DFT results

## MoTiSi2 [R-3m]
PBE results
average volume per atom: 16 Å³/atom